We ran rVV10 on InAl2NP2 [P3m1] (remark: doubtful: it includes the strain energy of another functional's geometry) and found that its ΔEf is -0.50 eV per atom.

When In7As2P5 [No. 160] is calculated with r2SCAN+D3(BJ)-ATM, the ΔEf is -0.36 eV per atom.

When TaNbPd [No. 129] is calculated with AM05, the ΔEf is -0.27 eV per atom.

We ran PBEsol on SnGe4C [I-4m2] and found that its ΔEf is 0.50 eV per atom.

When Sc4Al3GaO12 [No. 2] is calculated with TM, the ΔEf is -3.24 eV per atom.

We ran r2SCAN on MoTa2NbC4 [No. 47] and found that its ΔEf is -0.52 eV per atom.

When In4P2AsSb [No. 156] is calculated with RPA@r2SCAN, the ΔEf is -0.23 eV per atom.

We ran r2SCAN+D3(BJ) on SiSbH [No. 160] and found that its ΔEf is 0.16 eV per atom.

When V4NiZn [No. 123] is calculated with HSE06 (remark: doubtful: the reference from which the result counts may be unsound), the ΔEf is -0.08 eV per atom.

When TiRhAg2Al8 [No. 89] is calculated with HSE06 (remark: doubtful: it includes the strain energy of another functional's geometry), the ΔEf is -0.18 eV per atom.

When Y2O [No. 186] is calculated with HSE06, the ΔEf is -1.86 eV per atom.

We ran r2SCAN+D4 on ThOHCl [No. 166] and found that its ΔEf is -2.62 eV per atom.